Formula  Symmetry  Theory  Remark  Result
Ga3 Mg1 Sc1  Cmcm  r²SCAN  -  energy of formation -0.4 eV per atom
Cr1 Cu1 Ni6  P4/mmm  r²SCAN  -  resistivity times mean free path along worst axis 22.1 ×10⁻¹⁶ Ω m²; spin polarisation of current 14 %
Se6 Ti1 Zr2  C2/m  HSE  -  calculated least direct gap 0.77 eV; calculated band gap with spin-orbit coupling 0.47 eV; calculated least direct gap with spin-orbit coupling 0.60 eV
MnCo5Zn6  Immm  r²SCAN  -  largest spin moment within a sphere 3.57 μB
Cd1 Ge1 Te4 Tl2  I-42m  r²SCAN+rVV10  -  elastic constant (C11) 38.7 GPa; elastic constant (C12) 20.0 GPa; elastic constant (C13) 17.6 GPa; elastic constant (C33) 60.9 GPa; elastic constant (C44) 14.0 GPa; elastic constant (C66) 13.3 GPa
Ag2 Al1 Sr1 Zn1  Imm2  r²SCAN  -  absorption of a small sphere in water (400 to 700 nm) 25 μm²/μm³; absorption of a small sphere in water (700 to 1350 nm) 4.0 μm²/μm³
KFe3(CO3)4  C2  HSE  -  sizes of the largest moments within atomic spheres (Fe) 4.05 μB
Cs2 O4 Pb1 Zn1  I-4  r²SCAN  -  volume 20 Å³ per atom
Bi1 La1 Mn2 O6  Pmc21  r²SCAN+U  -  electrons per atom (filled shells, Bi 6p) 1.3; band centre from the valence band top (filled shells, Bi 6p) -4.86 eV; electrons per atom (filled shells, Mn 3d) 4.9; band centre from the valence band top (filled shells, Mn 3d) -4.16 eV; electrons per atom (filled shells, O 2p) 5.0; band centre from the valence band top (filled shells, O 2p) -3.69 eV
Mn1 Ni9 Sb2  P4/mmm  r²SCAN  -  log moment slope with log volume 1.28; hydrostatic bulk modulus 183 GPa
Co1 Mo5 V6  Immm  r²SCAN  -  volume 14 Å³ per atom
AuZnIn4  P4/mmm  r²SCAN  -  unscreened plasma energy of free electrons 7.09 eV; lowest plasmon 10.92 eV; plasmonic quality −ε1/ε2 at 633 nm 1.1; sunlight absorbed by an opaque piece 21 %; daylight through a 10 nm film 15 %; width of hyperbolic range 0.00 eV
Au1 Ba2 Cu1 N1  P4/mmm  r²SCAN+rVV10  -  electrons per atom (filled shells, Ba 5p) 6.0; band centre from the Fermi level (filled shells, Ba 5p) -13.86 eV; electrons per atom (filled shells, Cu 3d) 9.5; band centre from the Fermi level (filled shells, Cu 3d) -3.45 eV; electrons per atom (filled shells, Au 5d) 9.8; band centre from the Fermi level (filled shells, Au 5d) -4.83 eV
S4 Se1 Tl2  C2/m  HSE  -  calculated band gap 1.0 eV
Cd1 Fr1 Li1 Po2  I-4m2  r²SCAN shifted to the HSE06 gap with spin–orbit coupling  -  refractive index at long wavelengths 2.82; electronic permittivity 7.95; refractive index at 589 nm 3.11; birefringence at long wavelengths 0.038; birefringence at 589 nm 0.273; onset of direct absorption at 1 per μm 0.72 eV
Bi1 La1 Pd4  F-43m  r²SCAN  -  electrons per atom (filled shells, La 5d) 2.1; band centre from the Fermi level (filled shells, La 5d) -2.89 eV; electrons per atom (filled shells, La 4f) 0.2; band centre from the Fermi level (filled shells, La 4f) -1.84 eV; electrons per atom (filled shells, Pd 4d) 9.3; band centre from the Fermi level (filled shells, Pd 4d) -2.70 eV
Nb1 Sn2 Ti3  P-3m1  r²SCAN  -  mean Bader charge (Ti) 0.97 e; mean Bader charge (Nb) -0.16 e; mean Bader charge (Sn) -1.37 e
Au1 Pd3 Sb4 Sr2  P-4m2  r²SCAN  -  field gradient Vzz (Sr) 1.02 ×10²¹ V/m²; field gradient's asymmetry (Sr) 0.68; quadrupole coupling size (Sr) 7.50 MHz; highest NQR line (Sr) 1.20 MHz
Ag2 Cl6 Li1 Zn1  P1  r²SCAN  -  interband ε2 (3 eV) 0.41; interband ε2 (5 eV) 0.99
Ca2 O4 V1  P21/c  r²SCAN+U  -  elastic constant (C11) 138 GPa; elastic constant (C12) 45.5 GPa; elastic constant (C13) 75.9 GPa; elastic constant (C22) 209 GPa; elastic constant (C23) 74.3 GPa; elastic constant (C33) 170 GPa
Br7 Li2 Pu2  P-1  r²SCAN+rVV10  -  net moment 1.0 μB per atom
As2 Hf2 Ir1 Rh1  Pm  r²SCAN  -  nearest neighbours (Hf–Rh) 2.61 Å; nearest neighbours (Rh–As) 2.61 Å; nearest neighbours (Ir–As) 2.62 Å
NaVMoO6  Cm  r²SCAN with spin–orbit coupling  -  valence spin splitting 0.00 meV; conduction spin splitting 65 meV
Pt1 Rh1 Si2 Sr1  I-4m2  r²SCAN  -  absorption of a small sphere in water (400 to 700 nm) 21 μm²/μm³; absorption of a small sphere in water (700 to 1350 nm) 6.8 μm²/μm³
K1 Pr1 Se4 Si1  P21  HSE  4f levels left out  calculated least direct gap 3.03 eV
La2PtGe2  C2/m  r²SCAN  -  energy of formation -1.1 eV per atom
ordered Mg0.8Zn0.2  I4/m  r²SCAN  -  elastic constant (C11) 64.5 GPa; elastic constant (C12) 21.5 GPa; elastic constant (C13) 44.2 GPa; elastic constant (C33) 42.4 GPa; elastic constant (C44) 31.6 GPa; elastic constant (C66) 19.3 GPa
Ir1 Nb6 Rh5  Immm  r²SCAN  -  mean interband ε2 from 800 to 2500 nm 24
C13H14BN3O  P1  r²SCAN+rVV10  -  bulk over shear modulus 1.97; longitudinal sound speed 3.79 km/s; transverse sound speed 2.09 km/s; mean sound speed 2.33 km/s; Debye temperature 326 K; minimum lattice thermal conductivity 0.98 W/(m K)
F2 O2 S1  P41212  r²SCAN+rVV10  -  density 2.39 g/cm³
La8CoNiRu2  P2/m  r²SCAN  -  field gradient Vzz (Co) -4.24 ×10²¹ V/m²; field gradient's asymmetry (Co) 0.35; quadrupole coupling size (Co) 43.1 MHz; highest NQR line (Co) 9.11 MHz; field gradient Vzz (Ni) 3.76 ×10²¹ V/m²; field gradient's asymmetry (Ni) 0.86
Ag2Cr2VS6  C2/m  r²SCAN  -  mean spins with what they induce (Cr) 2.88 μB; mean spins with what they induce (V) 1.24 μB